Calculated properties

[r²SCAN] Li8GeO6 [P6_3cm, #185]: mean Li on-site force constant = 89 N/m, mean Ge on-site force constant = 615 N/m, mean O on-site force constant = 206 N/m
[r²SCAN] Ba2Zn2SbAsF2 [P4mm, #99]: rms thermal displacement of As atoms parallel to c at 298 K = 0.109 angstrom, square root of the mean-square displacement (MSD) of As along an axis normal to c at 298 K = 0.107 angstrom, rms thermal displacement of F atoms parallel to c at 298 K = 0.126 angstrom, square root of the mean-square displacement (MSD) of F along an axis normal to c at 298 K = 0.112 angstrom
[r²SCAN] fischesserite (Ag3AuSe2): slope of E_g(T) at T = 300 K = -0.25 meV/K, band gap ZPR = -36 meV, ΔE_g at 300 K relative to the static-lattice gap = -97 meV, E_g(300 K) − E_g(0 K) = -61 meV, average electronic contribution to the dielectric constant = 13.00
[r²SCAN] YRuO4 [P21/c] (remark: without LO-TO splitting): ω_max(Γ) = 759 cm-1